DFT results

1. Li4Mg8GaAg3 (Pm-3m): PBE+D3(BJ) (remark: doubtful: it includes the strain energy of another functional's geometry) E_form -0.23 eV/atom
2. MgZnSc4Se8 (F-43m): PBE (remark: doubtful: it includes the strain energy of another functional's geometry) E_form -1.48 eV/atom
3. MoWReS6 (Cm): rev-vdW-DF2 E_form -0.87 eV/atom
4. TaW6 (Fmmm): SevenNet-0 (machine-learned potential) E_form -0.06 eV/atom
5. IrPtRh4Co6 (P1): PBEsol E_form 0.04 eV/atom
6. Sn2Ge2C (Cm): r²SCAN E_form 0.51 eV/atom
7. PtNi2 (P2/m): PET-OMat-S (machine-learned potential) E_form -0.06 eV/atom
8. RhCoPt2 (C2/m): MACE-MPA-0 (machine-learned potential) E_form -0.01 eV/atom
9. LiAsSe2 (C2/m): PBEsol E_form -0.55 eV/atom
10. ordered NaTa0.5Nb0.5O3 (R3): SevenNet-0 (machine-learned potential) E_form -2.57 eV/atom
11. MgSn5O6 (Pm): revTPSS (remark: doubtful: it includes the strain energy of another functional's geometry) E_form -1.55 eV/atom
12. ordered Si0.125Ge0.875 (P-43m): PET-OMat-S (machine-learned potential) E_form 0.01 eV/atom
13. ZrSnSe4 (P2/m), isolated sheet, 1 layer: LDA (remark: doubtful: it includes the strain energy of another functional's geometry) E_form -0.72 eV/atom
14. ordered MgSe0.25Te0.75 (P3m1): MACE-MPA-0+D3(BJ) (machine-learned potential) E_form -0.91 eV/atom
15. normal spinel zinc orthostannate (Fd-3m): r²SCAN+D3(BJ)-ATM E_form -1.64 eV/atom
16. CrAlO2Cl2 (Pmm2): PBE+D3(BJ) E_form -2.01 eV/atom
17. Fe5PtNi4 (P2/m): MACE-MPA-0 (machine-learned potential) E_form -0.07 eV/atom
18. greenockite (cadmium sulfide): PBE E_form -0.64 eV/atom [expt.: formation enthalpy -0.84 eV/atom (α (hexagonal), 298 K)]
19. ordered Zr0.5Ti0.5N (P4/mmm): r²SCAN (remark: doubtful: it includes the strain energy of another functional's geometry) E_form -1.90 eV/atom
20. β1-NiZn: PBE E_form -0.24 eV/atom
21. InAuNiSn (P3m1): PET-OMat-S (machine-learned potential) E_form -0.21 eV/atom
22. Mo3CrN4 (P-6m2): MACE-MPA-0 (machine-learned potential) E_form -0.41 eV/atom
23. AlInGa2Sb4 (Pm): MACE-MPA-0 (machine-learned potential) E_form -0.15 eV/atom
24. orthorhombic tungsten phosphide: r²SCAN E_form -0.39 eV/atom